DFT results

With PBEsol, we obtain for Zn2IrLi (space group No. 225) a D(E) averaged from about 0.2 eV below to about 0.2 eV above EF of 0.277 states/eV per atom and a mean magnitude of the group velocity on the Fermi surface of 9.018 10⁵ m/s. Calculations on HgCd2Br3I3 (space group No. 119) (at 0.5 GPa) with PBE+D3(BJ) (remark: doubtful) yield a D(E) averaged from about 0.2 eV below to about 0.2 eV above EF of 0.050 states/eV per atom. With SCAN, we obtain for PbMgNi4 (space group No. 187) (at 10 GPa) a D(E) averaged from about 0.2 eV below to about 0.2 eV above EF of 0.626 states/eV per atom. With PBEsol, we obtain for VNb4C5 (space group No. 166) (-1% biaxial strain in the (11-20) plane) a D(E) averaged from about 0.2 eV below to about 0.2 eV above EF of 0.414 states/eV per atom, a strain-induced change in total energy of 4.327 meV per atom and a mean biaxial stress (tension positive) of -6.632 GPa. Calculations on CuMgSe2 (space group R3m) (+2% uniaxial strain along [0001], other dimensions held) with RPBE yield a D(E) averaged from about 0.2 eV below to about 0.2 eV above EF of 0.730 states/eV per atom, a mean magnitude of the group velocity on the Fermi surface of 2.927 10⁵ m/s, a strain-induced change in total energy of 2.100 meV per atom and a tension-positive uniaxial stress of 1.313 GPa. With PBE, we obtain for In6GeS (space group No. 187) a D(E) averaged from about 0.2 eV below to about 0.2 eV above EF of 0.420 states/eV per atom. With r2SCAN, we obtain for Al2TaTi (space group No. 47) (at 3 GPa) a D(E) averaged from about 0.2 eV below to about 0.2 eV above EF of 0.546 states/eV per atom. With optB88-vdW, we obtain for ordered Zr0.5Ti0.5Cl3 (space group No. 162) a D(E) averaged from about 0.2 eV below to about 0.2 eV above EF of 0.499 states/eV per atom, a spin polarization near the Fermi level of 78.17 % and a largest atomic spin magnetic moment of 0.528 Bohr magnetons.